{"compound": "amorphous In-Ga-Zn oxide (In:Ga:Zn = 4:1:1)", "system": "In atom (bonded to 6 O; 3.75 Å from the defect) at an O vacancy holding one H (charge -1; as H on metal; the missing O was bonded to 3 In and 1 Zn; nearest metals Zn at 1.6 Å, In at 2.1 Å, In at 2.2 Å, In at 3.6 Å and In at 3.7 Å)", "method": "LAK on r2SCAN geometries", "remark": "such values missed their lab check, which had only other elements; a learned potential made the glass; it may ionize in a larger cell; metals trap two of the electrons, and in HSE06 such forms are almost never as stable as charge +1; includes a lasting rearrangement of the glass", "¹¹⁵In C_Q [MHz]": 179}
{"compound": "surface reaction Hf(HN(CH₃)₂)(NH₂)(ads) → Hf(NH₂)(ads) + HN(CH₃)₂(ads) on HfN(100), Hf/N-terminated", "method": "r2SCAN+rVV10//rev-vdW-DF2", "remark": "the same calculation in rev-vdW-DF2 missed its lab check; the program warned about an electronic state; no saddle, as the path falls straight to the products", "proposed-path barrier height above the adsorbed initial state [eV]": 0.67}
{"compound": "(010)-oriented monoclinic HfO₂ between two (001)-oriented TiN electrodes with O added at an areal density of 3.7 nm⁻²", "system": "O atom (bonded to 1 Si at 1.67 Å and 2 Hf at 2.11 to 2.28 Å; bonded to the added Si; 2.0 Å into the monoclinic HfO2(010) from the electrode's outer plane) at Si on Ti's site (0.4 Å outside the electrode's outer plane) in a stack", "method": "r2SCAN ΔSCF", "remark": "atoms' shifts narrowly missed their lab check; one small model of the interface; the oxide's binding energies are probably too high", "O 1s core-level binding energy referenced to EF and calibrated against one experimental peak [eV]": 531.49}
{"compound": "bare, unpassivated amorphous Al₂O₃", "system": "Cl atom (in Cl3Ti; bonded to Ti; Cl-Ti 2.22 Å) of reacted TiCl4 (split into Cl3Ti (on Al and O) and Cl (on Al)), 0.90 nm⁻² coverage", "method": "r2SCAN on r2SCAN+rVV10 geometries", "remark": "one small patch, and a learned potential made the glass; other products may be lower", "ground-state Bader charge of Cl [e]": -0.53, "Cl Bader charge (core-hole state, incl. hole charge) [e]": 0.10, "Bader electron gain ΔN of the adsorbate in response to core ionization (overestimates the transferred charge)": 0.22}
{"compound": "isolated neutral K–Bi diatomic system", "system": "vs. Ecm, classical scattering on the repulsive part of V(r), lowest state found", "method": "scalar-relativistic LDA", "remark": "not checked against measurements", "diffusion cross section at 100 eV [Å²]": 5.07, "diffusion cross section at 300 eV [Å²]": 3.06, "diffusion cross section at 1000 eV [Å²]": 1.61, "diffusion cross section at 3000 eV [Å²]": 0.828}
{"compound": "Ni(111) with adsorbed CH₂CHOH", "method": "RPBE//rev-vdW-DF2", "remark": "the same calculation in rev-vdW-DF2 missed its lab check", "E_ads (negative if bound) [eV]": -0.09, "formation energy taking CH₄(g), H₂O(g) and H₂(g) as reference states [eV]": 3.07}
{"compound": "wurtzite AlN doped with 16.7% Dy on the cation sites", "system": "fully relaxed, one Al₄₀Dy₈N₄₈ SQS, uniform switching through the layered hexagonal (P6_3/mmc) structure", "method": "DFT-LDA", "remark": "the same calculation in r2SCAN+rVV10 missed its lab check; real films switch at far lower fields", "forward-switching intrinsic Ec, from the steepest gradient of the energy–polarization path [MV/cm]": 24.4, "backward intrinsic coercive field (maximum-slope estimate from the switching path) [MV/cm]": 24.1}
{"compound": "one excess Bi atom in hydrogenated a-SiCN at 39 at.% H", "system": "mean of per-cell minimum-energy sites", "method": "r2SCAN+rVV10 on r2SCAN geometries", "remark": "not checked against measurements; the glass is a bond-switching model", "trap level Et − Ev (+1/+2) [eV]": 0.21, "trap level Et − Ev (0/+1) [eV]": 0.99, "trap level Et − Ev (-1/0) [eV]": 2.28}